amorphous In-Ga-Zn oxide (In:Ga:Zn = 2:1:3), H atom (neighbours In at 1.80 Å (which has 4 O), Zn at 2.02 Å (4 O), Zn at 2.21 Å (4 O); nearest O at 2.39 and 2.64 Å) at an O vacancy with one H 3.7 Å away (charge +1; as H on metal; the missing O was bonded to 3 In and 2 Zn; the metals nearest to the vacant site are Zn at 2.2 Å, In at 2.2 Å, In at 2.3 Å, In at 2.5 Å and Zn at 2.5 Å) by HSE06 on r²SCAN geometries (remark: such values missed their lab check, which had only other elements; a learned potential made the glass) -> NQCC C_Q for ²H 0.056 MHz, ηQ 0.28
gaseous GaBr2, name: gallium dibromide by binary-encounter-Bethe (BEB) theory on Hartree-Fock orbitals with an ωB97M-V threshold (remark: this method missed its lab check) -> maximum total EI cross section 10.8 Å²
a-GaZnO (Ga:Zn = 1:5), Zn atom (with a share of the trapped electrons; neighbours O at 1.92 and 1.95 Å; nearest metal Zn at 2.48 Å; 1.55 Å from the defect) at an O vacancy (charge 0; the missing O was bonded to 4 Zn; nearest metals Zn at 1.5 Å, Zn at 1.5 Å, Zn at 1.9 Å, Zn at 2.4 Å and Zn at 3.4 Å) by r2SCAN (remark: not checked against measurements; a learned potential made the glass; with the core hole its sign may differ) -> Zn 1s BE shift (initial state only) vs. mean Zn BE of the defect-free film 1.24 eV, initial-state Zn 1s core-level binding energy shift relative to the same atom in the defect-free structure 0.58 eV
bare (111)-oriented platinum surface, C atom (in CO; bonded to O, and to 3 Pt of the surface) of the adsorbed product of the step Ni(CO)4 → Ni(CO)3* + CO*, 0.94 nm⁻² coverage by r²SCAN on r²SCAN+rVV10 geometries (remark: the program warned about the relaxation's electronic state; the product may have lower forms) -> net Bader charge of the carbon atom in the ground state 0.89 e, atoms-in-molecules (AIM) charge on C with the core vacancy present and its charge counted 0.14 e, adsorbate Bader electron gain in the core-hole state (overstates charge transfer) 1.20